{"compound": "Hf-Ni compound HfNi4", "space_group": "I4/m", "method": "HISS", "lowest ω_opt(Γ) (< 0 if imaginary) [1/cm]": 148.2}